Simulation summary

r2SCAN+rVV10 with HSE06 band edges run on In4AsP3 [P-43m], Te on P's site, an ordered alloy, in the growth that favours it most, with chemical potentials relative to the elements of -0.88 eV for Te and -0.7 eV for P (remark: not checked against measurements) finished: defect formation energy ΔHD,q (q = +1, EF = EV) = -0.59 eV, defect formation enthalpy with the Fermi energy at midgap = -0.01 eV
r2SCAN+rVV10 with HSE06 band edges run on 3R-MoS2 [R3m], Rh substituting for Mo, under the most favourable growth conditions for the dopant, Δμ_Rh = -1.17 eV and Δμ_Mo = -2.38 eV relative to the elemental phases (remark: not checked against measurements) finished: defect formation energy ΔHD,q (q = +3, EF = EV) = 3.17 eV, defect formation energy ΔHD,q (q = +2, EF = EV) = 2.67 eV, defect formation energy ΔHD,q (q = +1, EF = EV) = 2.51 eV, defect formation energy ΔHD,q (q = 0, EF = EV) = 2.86 eV, defect formation energy ΔHD,q (q = -1, EF = EV) = 3.60 eV, defect formation energy ΔHD,q (q = -2, EF = EV) = 4.96 eV
r2SCAN with HSE06 band edges run on luzonite Ga0.75Al0.25As [P-43m], H interstitial, ordered alloy, at the chemical-potential limit that minimizes the defect formation energy, μ_H = -0.71 eV referenced to the element (remark: a lower state may be missing; not checked against measurements) finished: defect formation energy ΔHD,q (q = +1, EF = EV) = 1.33 eV, defect formation energy ΔHD,q (q = 0, EF = EV) = 2.70 eV, defect formation energy ΔHD,q (q = -1, EF = EV) = 3.08 eV, defect formation enthalpy with the Fermi energy at midgap = 2.17 eV
r2SCAN with HSE06 band edges run on Ga7AlAs8 [F-43m], Cr on Al's site, an ordered alloy, in the growth that favours it most, with chemical potentials relative to the elements of -0.75 eV for Cr and -1.21 eV for Al (remark: not checked against measurements) finished: defect formation energy ΔHD,q (q = +1, EF = EV) = 1.10 eV, defect formation energy ΔHD,q (q = 0, EF = EV) = 1.43 eV, defect formation energy ΔHD,q (q = -1, EF = EV) = 2.31 eV, defect formation energy ΔHD,q (q = -2, EF = EV) = 3.84 eV, defect formation enthalpy with the Fermi energy at midgap = 1.43 eV
r2SCAN+rVV10 with HSE06 band edges run on monoclinic As2Se3 [P21/c], W on As's site, on the 4e site with 3 Se neighbours at a mean 2.43 Å, in the growth that favours it most, with chemical potentials relative to the elements of -1.38 eV for W and 0 eV for As (remark: a lower state may be missing; not checked against measurements) finished: defect formation energy ΔHD,q (q = -3, EF = EV) = 8.45 eV, defect formation enthalpy with the Fermi energy at midgap = 3.15 eV
r2SCAN with HSE06 band edges run on Ga3AlP4 [P-43m], Cr on Al's site, an ordered alloy, in the growth that favours it most, with chemical potentials relative to the elements of -0.19 eV for Cr and -0.53 eV for Al (remark: not checked against measurements) finished: defect formation energy ΔHD,q (q = +1, EF = EV) = 0.95 eV, defect formation energy ΔHD,q (q = 0, EF = EV) = 1.57 eV, defect formation energy ΔHD,q (q = -1, EF = EV) = 2.94 eV, defect formation energy ΔHD,q (q = -2, EF = EV) = 4.93 eV, defect formation enthalpy with the Fermi energy at midgap = 1.57 eV
r2SCAN with HSE06 band edges run on ZnInGaO4 [R3m], Ba on In's site, in the growth that favours it most, with chemical potentials relative to the elements of -5.24 eV for Ba and -2.98 eV for In (remark: not converged with the cell's size; not checked against measurements) finished: defect formation energy ΔHD,q (q = +1, EF = EV) = 3.27 eV
r2SCAN+rVV10 with HSE06 band edges run on 2H-MoTe2, Au interstitial, dopant-favourable growth limit, μ_Au − μ_Au(elemental) = 0 eV (remark: a lower state may be missing; not checked against measurements) finished: defect formation energy ΔHD,q (q = +1, EF = EV) = 1.07 eV, defect formation energy ΔHD,q (q = 0, EF = EV) = 2.06 eV, defect formation energy ΔHD,q (q = -1, EF = EV) = 3.05 eV, defect formation enthalpy with the Fermi energy at midgap = 1.67 eV
r2SCAN with HSE06 band edges run on HfZrO4 [P21], Ca on Zr's site, an ordered alloy, in the growth that favours it most, with chemical potentials relative to the elements of -5.74 eV for Ca and -9.04 eV for Zr (remark: not checked against measurements) finished: defect formation energy ΔHD,q (q = 0, EF = EV) = 3.55 eV, defect formation energy ΔHD,q (q = -2, EF = EV) = 5.43 eV, defect formation enthalpy with the Fermi energy at midgap = -0.28 eV
r2SCAN+rVV10 with HSE06 band edges run on ordered AlSb0.5As0.5 [P-4m2], O interstitial, ordered alloy, at the chemical-potential limit that minimizes the defect formation energy, μ_O = -5.29 eV referenced to the element (remark: not converged with the cell's size; a lower state may be missing; not checked against measurements) finished: defect formation energy ΔHD,q (q = 0, EF = EV) = 2.97 eV
r2SCAN+rVV10 with HSE06 band edges run on ordered GeSe0.25S0.75 [P-1], Ru substituting for Ge, chemically ordered alloy, 2i position with 3 sulfur neighbours averaging 2.44 Å away, growth most favourable to incorporation there, ruthenium and germanium chemical potentials of -1.02 and 0 eV with respect to their elemental values (remark: not checked against measurements) finished: defect formation energy ΔHD,q (q = +1, EF = EV) = 2.44 eV, defect formation energy ΔHD,q (q = 0, EF = EV) = 1.58 eV, defect formation energy ΔHD,q (q = -1, EF = EV) = 2.60 eV, defect formation energy ΔHD,q (q = -2, EF = EV) = 3.80 eV, defect formation enthalpy with the Fermi energy at midgap = 1.58 eV
r2SCAN+rVV10 with HSE06 band edges run on ZnTe [F-43m], interstitial Cr, in the growth that favours it most, with chemical potentials relative to the elements of 0 eV for Cr (remark: a lower state may be missing; the guest may have taken a host atom's site; not checked against measurements) finished: defect formation energy ΔHD,q (q = -1, EF = EV) = 4.48 eV
r2SCAN with HSE06 band edges run on ordered AlSb0.125As0.875 [F-43m], Se substituting for Sb, chemically ordered alloy, growth conditions giving the lowest formation energy, Δμ(Se) = -1.68 eV, Δμ(Sb) = -0.54 eV with respect to elemental Se and Sb (remark: not checked against measurements) finished: defect formation energy ΔHD,q (q = +1, EF = EV) = -1.18 eV, defect formation energy ΔHD,q (q = -1, EF = EV) = 2.64 eV, defect formation enthalpy with the Fermi energy at midgap = -0.35 eV
r2SCAN with HSE06 band edges run on ordered In0.25Al0.75P [P-43m], N substituting for P, chemically ordered alloy, growth conditions giving the lowest formation energy, Δμ(N) = -1.76 eV, Δμ(P) = 0 eV with respect to elemental N and P (remark: not checked against measurements) finished: defect formation energy ΔHD,q (q = 0, EF = EV) = 2.08 eV, defect formation energy ΔHD,q (q = -2, EF = EV) = 7.53 eV, defect formation enthalpy with the Fermi energy at midgap = 2.08 eV
r2SCAN with HSE06 band edges run on ZrSiO4 [I41/amd], Rh substituting for Zr, under the most favourable growth conditions for the dopant, Δμ_Rh = -0.32 eV and Δμ_Zr = -8.92 eV relative to the elemental phases (remark: the defect may not keep this charge in a larger cell; not checked against measurements) finished: defect formation energy ΔHD,q (q = +3, EF = EV) = 1.95 eV
r2SCAN with HSE06 band edges run on ordered Mg0.5Zn0.5O [Pmc21], C interstitial, ordered alloy, at the chemical-potential limit that minimizes the defect formation energy, μ_C = 0 eV referenced to the element (remark: a lower state may be missing; not checked against measurements) finished: defect formation energy ΔHD,q (q = +2, EF = EV) = -0.44 eV, defect formation energy ΔHD,q (q = +1, EF = EV) = 1.90 eV, defect formation energy ΔHD,q (q = 0, EF = EV) = 4.79 eV, defect formation energy ΔHD,q (q = -1, EF = EV) = 8.99 eV, defect formation enthalpy with the Fermi energy at midgap = 3.43 eV
r2SCAN with HSE06 band edges run on zinc-blende ZnSe [F-43m], Gd on Zn's site, with chemical potentials relative to the elements of 0 eV for Gd and 0 eV for Zn (remark: the guest's 4f shell is frozen; not checked against measurements) finished: defect formation energy ΔHD,q (q = +1, EF = EV) = -2.98 eV, defect formation enthalpy with the Fermi energy at midgap = -1.77 eV
r2SCAN with HSE06 band edges run on tetragonal PbTiO3 [P4mm], Ir substituting for Ti, under the most favourable growth conditions for the dopant, Δμ_Ir = 0 eV and Δμ_Ti = -7.22 eV relative to the elemental phases (remark: not converged with the cell's size; not checked against measurements) finished: defect formation energy ΔHD,q (q = +3, EF = EV) = -0.05 eV
r2SCAN with HSE06 band edges run on rhombohedral BaTiO3, Sn substituting for Ti, under the most favourable growth conditions for the dopant, Δμ_Sn = 0 eV and Δμ_Ti = -4.72 eV relative to the elemental phases (remark: not checked against measurements) finished: defect formation energy ΔHD,q (q = 0, EF = EV) = 0.06 eV, defect formation enthalpy with the Fermi energy at midgap = 0.06 eV
r2SCAN with HSE06 band edges run on hafnon (HfSiO4), Ni interstitial, dopant-favourable growth limit, μ_Ni − μ_Ni(elemental) = 0 eV (remark: a lower state may be missing; the defect may not keep this charge in a larger cell; an unsure finite-size correction; not checked against measurements) finished: defect formation energy ΔHD,q (q = +4, EF = EV) = -4.06 eV
HSE run on AlSb [F-43m], B interstitial, atoms exchanged with reservoirs of the pure elements (remark: a lower state may be missing; not checked against measurements) finished: defect formation energy ΔHD,q (q = -2, EF = EV) = 6.89 eV
r2SCAN with HSE06 band edges run on ordered Mg0.25Zn0.75Se [P-43m], Nb substituting for Mg, chemically ordered alloy, growth conditions giving the lowest formation energy, Δμ(Nb) = -0.35 eV, Δμ(Mg) = -1.41 eV with respect to elemental Nb and Mg (remark: not checked against measurements) finished: defect formation energy ΔHD,q (q = +2, EF = EV) = -0.59 eV, defect formation energy ΔHD,q (q = +1, EF = EV) = 0.13 eV, defect formation energy ΔHD,q (q = 0, EF = EV) = 2.60 eV, defect formation energy ΔHD,q (q = -1, EF = EV) = 5.79 eV, defect formation enthalpy with the Fermi energy at midgap = 1.45 eV
r2SCAN with HSE06 band edges run on α-TeO2, Ag interstitial, dopant-favourable growth limit, μ_Ag − μ_Ag(elemental) = 0 eV (remark: a lower state may be missing; an unsure finite-size correction; not checked against measurements) finished: defect formation energy ΔHD,q (q = +3, EF = EV) = -1.33 eV
r2SCAN with HSE06 band edges run on Al7BN8 [Cm], Au substituting for B, chemically ordered alloy, growth conditions giving the lowest formation energy, Δμ(Au) = 0 eV, Δμ(B) = -1.72 eV with respect to elemental Au and B (remark: the host itself is unstable; the chemical potentials are unsure; not converged with the cell's size; not checked against measurements) finished: defect formation energy ΔHD,q (q = +2, EF = EV) = 2.15 eV, defect formation energy ΔHD,q (q = -1, EF = EV) = 5.16 eV, defect formation energy ΔHD,q (q = -2, EF = EV) = 7.70 eV, defect formation enthalpy with the Fermi energy at midgap = 2.62 eV
r2SCAN with HSE06 band edges run on ordered Mg0.125Zn0.875Se [F-43m], Ge substituting for Se, ordered alloy, 16e site, 4 Zn neighbours at a mean 2.47 Å, most favourable growth conditions, Δμ_Ge = 0 eV and Δμ_Se = -1.7 eV relative to the elements (remark: an unsure finite-size correction; not checked against measurements) finished: defect formation energy ΔHD,q (q = +4, EF = EV) = 0.57 eV
r2SCAN with HSE06 band edges run on ordered In0.25Al0.75As [P-43m], Li substituting for In, chemically ordered alloy, growth conditions giving the lowest formation energy, Δμ(Li) = -1.14 eV, Δμ(In) = -0.76 eV with respect to elemental Li and In (remark: not checked against measurements) finished: defect formation energy ΔHD,q (q = -2, EF = EV) = 3.22 eV, defect formation enthalpy with the Fermi energy at midgap = 1.07 eV
r2SCAN with HSE06 band edges run on rutile MgF2 [P42/mnm], Ag interstitial, dopant-favourable growth limit, μ_Ag − μ_Ag(elemental) = 0 eV (remark: a lower state may be missing; not checked against measurements) finished: defect formation energy ΔHD,q (q = 0, EF = EV) = 6.67 eV
r2SCAN with HSE06 band edges run on ordered Ga0.25Al0.75P [P-43m], Ni interstitial, ordered alloy, at the chemical-potential limit that minimizes the defect formation energy, μ_Ni = -0.47 eV referenced to the element (remark: a lower state may be missing; the defect may not keep this charge in a larger cell; an unsure finite-size correction; not checked against measurements) finished: defect formation energy ΔHD,q (q = +3, EF = EV) = 1.44 eV
r2SCAN with HSE06 band edges run on LiNbO3-type LiTaO3, Pt interstitial, dopant-favourable growth limit, μ_Pt − μ_Pt(elemental) = 0 eV (remark: a lower state may be missing; not checked against measurements) finished: defect formation energy ΔHD,q (q = +3, EF = EV) = -4.91 eV, defect formation energy ΔHD,q (q = +1, EF = EV) = 1.82 eV, defect formation energy ΔHD,q (q = 0, EF = EV) = 4.93 eV, defect formation energy ΔHD,q (q = -1, EF = EV) = 9.71 eV, defect formation energy ΔHD,q (q = -2, EF = EV) = 14.42 eV
HSE run on GaAl7N8 [Cm], C on Al's site, an ordered alloy, on the 4b site with 4 N neighbours at a mean 1.89 Å, with the pure elements as reservoirs (remark: not checked against measurements) finished: defect formation energy ΔHD,q (q = -3, EF = EV) = 22.05 eV
r2SCAN with HSE06 band edges run on zeta-Nb2O5, Pb substituting for Nb, under the most favourable growth conditions for the dopant, Δμ_Pb = -2.11 eV and Δμ_Nb = -7.36 eV relative to the elemental phases (remark: not checked against measurements) finished: defect formation energy ΔHD,q (q = +1, EF = EV) = 2.27 eV, defect formation energy ΔHD,q (q = -1, EF = EV) = 4.73 eV, defect formation energy ΔHD,q (q = -2, EF = EV) = 8.13 eV, defect formation energy ΔHD,q (q = -3, EF = EV) = 11.10 eV, defect formation enthalpy with the Fermi energy at midgap = 2.70 eV
r2SCAN with HSE06 band edges run on ordered In0.125Al0.875N [Cm], Pd substituting for Al, ordered alloy, lattice site 2a, coordination shell N ×4 at avg. 1.91 Å, Δμ(Pd) = -1.53 eV, Δμ(Al) = -3.06 eV w.r.t. the pure elements (remark: the defect may not keep this charge in a larger cell; an unsure finite-size correction; not checked against measurements) finished: defect formation energy ΔHD,q (q = +3, EF = EV) = 4.30 eV